Calculated properties

- Ba2Sr2TiCoO8 in Amm2: PET-OMat-S (machine-learned potential) bulk modulus K 101 GPa
- Ag2CuAl4 in Imm2: GGA-PBEsol bulk modulus K 104 GPa
- orthorhombic TaPt2Pd in Pmmn, No. 59: PET-OMAD-S (machine-learned potential) bulk modulus K 257 GPa
- tetragonal Zr5MnSb2 in I4/mcm, No. 140: GGA-PBEsol bulk modulus K 116 GPa
- cubic ordered Rb0.5K0.5CuH2 in F-43m, No. 216: MACE-MPA-0 (machine-learned potential) (remark: doubtful: the cell's symmetry or starting geometry may have kept it from a lower structure) bulk modulus K 39 GPa
- monoclinic Fe3Co3NiPt in C2/m, No. 12: HSE (remark: doubtful: it relaxed to a cell whose proportions differ from the given one's by over 8%) bulk modulus K 156 GPa
- monoclinic Nb2WSi3Ge3 in C2, No. 5: GGA-PBEsol bulk modulus K 185 GPa
- hexagonal Ni7Ru in P-6m2, No. 187: MACE-MPA-0 (machine-learned potential) bulk modulus K 211 GPa
- orthorhombic TeSeO4 in C222_1, No. 20: GGA-PBEsol bulk modulus K 36 GPa
- Mg3La2Pd2 in C2/m: GGA-PBEsol bulk modulus K 62 GPa
- orthorhombic Nb3WMo2 in Imma, No. 74: PET-OMAD-S (machine-learned potential) bulk modulus K 207 GPa
- orthorhombic La3IrO7 in Cmcm, No. 63: MACE-MPA-0 (machine-learned potential) bulk modulus K 114 GPa